Computed values

CH2OH adsorbed on Ru(0001) precovered with 1.3 cod per nm², 1.59 nm² cell, cod: 1,5-cyclooctadiene / r²SCAN+rVV10//rev-vdW-DF2 (remark: the same calculation in rev-vdW-DF2 missed its lab check on clean surfaces; the clean surface's cell may differ in width) / change in adsorption energy from the clean surface (positive if weaker) 0.15 eV
CH3CH2OH adsorbed on the Ir(111) surface precovered with 2.9 × 10^14 CH2CHCH2/cm², simulation cell of 1.03 nm² in the surface plane / rev-vdW-DF2 (remark: this method missed its lab check on clean surfaces; it binds differently on the clean surface) / change in adsorption energy from the clean surface (positive if weaker) 0.21 eV
(CH3)2NNH2 adsorbed on Mo(110) precovered with 2.9 (CH3)3CN per nm², 1.75 nm² cell / optB88-vdW//rev-vdW-DF2 (remark: the same calculation in rev-vdW-DF2 missed its lab check on clean surfaces; the clean surface's cell may differ in width) / change in adsorption energy from the clean surface (positive if weaker) 1.19 eV
SiH4 adsorbed on Si-terminated TaSi2(10-12) precovered with 7.9 Br per nm², 1.53 nm² cell / r²SCAN+rVV10//rev-vdW-DF2 (remark: the same calculation in rev-vdW-DF2 missed its lab check on clean surfaces; the surface itself rearranges; it may split as it lands; an adsorbed state may be short-lived; the layer has a lower arrangement that the search missed; may include a further rebuilding of the surface; the clean surface was searched harder than the layer; it binds differently on the clean surface) / change in adsorption energy from the clean surface (positive if weaker) 0.71 eV